Within an optimally tuned hybrid (PBE-based), ordered Mg0.75Zn0.25Sc2Se4 (P-4m2) is found to have a short-range HFX fraction αSR (tuned) of 34.6 % and a spread Ω of the Wannier function used in the optimal tuning of 2.46 Å².